Calculations on a Zn atom (bonded to 3 O; to 4 O without the defect; 2.72 Å from the defect) at interstitial H (charge -1; as H on metal; nearest metals Zn at 1.8 Å, In at 1.9 Å, Zn at 2.7 Å, Ga at 2.7 Å and In at 2.8 Å) in low-density amorphous InGaZnO4 (5.24 g/cm³) with LAK on r²SCAN geometries (remark: such values missed their lab check; a learned potential made the glass; usually not the lowest form at this charge; includes a lasting rearrangement of the glass) yield a ⁶⁷Zn quadrupole coupling constant (C_Q) of 53.2 MHz.